First-principles data

linear response in r2SCAN predicts that zirconium tantalum boride (ZrTaB4) (P6/mmm) has an electron-phonon coupling constant λ (r2SCAN) of 0.39.